compound	case	functional	remark	result
amorphous phase of InGaZnO4 (3 K/ps quench)	O atom (bonded to 1 In, 1 Ga and 1 Zn; 3.39 Å from the defect) at interstitial H (charge +1; as a hydroxyl; nearest metals Ga at 2.3 Å, In at 2.5 Å, In at 2.8 Å, In at 3.1 Å and Zn at 3.2 Å)	DFT-r2SCAN	such values missed their lab check; a learned potential made the glass	oxygen-17 quadrupolar coupling C_Q -4.70 MHz; quadrupole asymmetry parameter η 0.71
amorphous SiO2 with 4.1 OH per nm²	reaction [C4H9O3P]H* + MoO2Cl2 → [C4H9O3P]MoO2Cl* + HCl at a full inhibitor layer of butylphosphonic acid (bound by BuPO3H2 + OH* → PC4H10O3* + H2O; 3.4 per nm²), 1.45 nm² cell, gas at 10 Pa	transition-state theory on rev-vdW-DF2//r2SCAN+rVV10	not checked against measurements; one patch of a glass that a learned potential made; the slab has a lower form; with estimated vibrations	Arrhenius E_a of the reaction from the adsorbed state at 400 °C 0.50 eV; lg(k/s⁻¹) for the reaction starting from the adsorbed state, 400 °C 9.5; decadic logarithm of the reaction probability per incident molecule at 400 °C -3.5